Computed values

- NbO2 (I41/a), V substituting for Nb, 1 in 8: AM05 (remark: doubtful: the moment doesn't fit the electron count, so bands are partly filled on this k-mesh) net spin magnetic moment per cell 3.069 Bohr magnetons, largest local spin magnetic moment μ_spin 1.982 Bohr magnetons